Calculated properties

Formula  Space group  Method  Remark  Result
ReMn<sub>3</sub>As<sub>4</sub>  Pm, #6  r2SCAN  -  highest magnetic moment on any atom 3.77 μB; μ_0M_s 0.87 T; magnitude of the spin polarization at the Fermi level 72 %; energetic preference for ferromagnetism over the lowest-lying alternative ordering 36 meV per magnetic atom
Sc<sub>5</sub>Co<sub>2</sub>In<sub>4</sub>  Pbam, #55  r2SCAN  -  highest magnetic moment on any atom 1.03 μB; μ_0M_s 0.00 T; magnitude of the spin polarization at the Fermi level 0.00 %; energetic preference for ferromagnetism over the lowest-lying alternative ordering -10 meV per magnetic atom
huntite-type neodymium iron borate  -  r²SCAN+U  4f moments left out  highest magnetic moment on any atom 4.03 μB; μ_0M_s 0.00 T; energetic preference for ferromagnetism over the lowest-lying alternative ordering -20 meV per magnetic atom
V2GaN  P63/mmc  r2SCAN  -  highest magnetic moment on any atom 0.82 μB; μ_0M_s 0.00 T; magnitude of the spin polarization at the Fermi level 0.00 %; energetic preference for ferromagnetism over the lowest-lying alternative ordering -12 meV per magnetic atom
Fe<sub>4</sub>Al  I4/m, #87  r2SCAN  -  highest magnetic moment on any atom 2.69 μB; μ_0M_s 1.95 T; magnitude of the spin polarization at the Fermi level 49 %; energetic preference for ferromagnetism over the lowest-lying alternative ordering 177 meV per magnetic atom
Y<sub>4</sub>RuIn<sub>3</sub>  P4/mmm, #123  r2SCAN  the magnetic order is undecided  highest magnetic moment on any atom 0.13 μB; μ_0M_s 0.02 T; magnitude of the spin polarization at the Fermi level 6 %; energetic preference for ferromagnetism over the lowest-lying alternative ordering 4 meV per magnetic atom
Co<sub>5</sub>Ni  P-62m, #189  r2SCAN  -  highest magnetic moment on any atom 1.91 μB; μ_0M_s 1.74 T; magnitude of the spin polarization at the Fermi level 69 %; energetic preference for ferromagnetism over the lowest-lying alternative ordering 145 meV per magnetic atom
Mn<sub>2</sub>FeO<sub>5</sub>  P2<sub>1</sub>/m, #11  r²SCAN+U  -  highest magnetic moment on any atom 3.89 μB; μ_0M_s 0.00 T; energetic preference for ferromagnetism over the lowest-lying alternative ordering -55 meV per magnetic atom
KCrO<sub>2</sub>  P6<sub>3</sub>/mmc, #194  r²SCAN+U  -  highest magnetic moment on any atom 2.47 μB; μ_0M_s 0.00 T; energetic preference for ferromagnetism over the lowest-lying alternative ordering -3 meV per magnetic atom
Fe3Co4Ga  P4/mmm  r2SCAN  -  highest magnetic moment on any atom 3.07 μB; μ_0M_s 1.90 T; magnitude of the spin polarization at the Fermi level 80 %; energetic preference for ferromagnetism over the lowest-lying alternative ordering 241 meV per magnetic atom
BaGdZn<sub>2</sub>Ge<sub>2</sub>  P6<sub>3</sub>/mmc, #194  r2SCAN  -  highest magnetic moment on any atom 7.11 μB; μ_0M_s 0.00 T; magnitude of the spin polarization at the Fermi level 0.00 %; energetic preference for ferromagnetism over the lowest-lying alternative ordering -11 meV per magnetic atom
Na<sub>2</sub>MnCo<sub>2</sub>  Immm, #71  r2SCAN  -  highest magnetic moment on any atom 3.88 μB; μ_0M_s 0.00 T; magnitude of the spin polarization at the Fermi level 0.00 %; energetic preference for ferromagnetism over the lowest-lying alternative ordering -25 meV per magnetic atom